{"compound": "Ru(acac)3* → Ru(acac)2* + acac* on CH3-modified Ru(0001) (CH3 coverage 5.0 nm⁻²)", "system": "1.59 nm² cell, acac: acetylacetonate", "method": "r2SCAN+rVV10//rev-vdW-DF2", "remark": "the same calculation in rev-vdW-DF2 missed its lab check on clean surfaces' barriers; the barrier may be too high, as the path starts above the reactants' lowest state; a lower path may have been missed", "activation energy (E_a) relative to the adsorbed reactant state [eV]": 2.11, "transition-state energy relative to the gas-phase reactant [eV]": 0.48}
{"compound": "α-cristobalite SiO2(101) slab bearing 4.9 single silanols (≡Si-OH) per square nanometer of surface", "system": "band of the torsion of OH bonded to Hf (one mode per cell) at the reacting site before the step Hf-O-H* + SiH(NMe2)3 → Hf-O-SiH(NMe2)2* + HNMe2 (earlier: HfCl4 binds at O-H and loses Cl as HCl, then H2O replaces the grafted group's Cl with OH, releasing HCl (three times)), 1.6 nm² per periodic cell", "method": "DFT (PBEsol)", "remark": "not checked against measurements; less sure, as it couples to atoms that were held; rough, from few k-points", "in-plane infrared intensity I_x + I_y per cell [km/mol]": 9.2}
{"compound": "perovskite-type SrTiO3 in which neodymium replaces 6 of the strontium atoms and aluminum replaces 6 of the titanium atoms in 8 formula units", "system": "one quasi-random cell, stress-free, space group Amm2", "method": "r2SCAN+rVV10", "remark": "not checked against measurements", "Nd-site ECoN": 10.1, "maximum displacement of neodymium atoms from their ideal sites [angstrom]": 0.14, "average distance from Al to its bonded neighbors [angstrom]": 1.902, "shortest Al–ligand distance [angstrom]": 1.890, "Al-site ECoN": 6, "maximum displacement of aluminum atoms from their ideal sites [angstrom]": 0.02}
{"compound": "hydroxylated monoclinic HfO2(-111), with 2.3 terminal OH and 2.3 bridging OH per nm²", "system": "band of the O-H stretch of hydrogen-bonded OH bonded to two Hf (2 modes per cell) at the reacting site before the step O-H* + SiH3(NSi2H6) → O-SiH3* + disilazane, 1.3 nm² cell", "method": "r2SCAN+rVV10", "remark": "such values missed their lab check in r2SCAN+rVV10", "intensity-weighted band centre (harmonic) [cm⁻¹]": 3110, "harmonic wavenumber ν̃ of the deuterated analogue (D instead of H) [cm⁻¹]": 2269}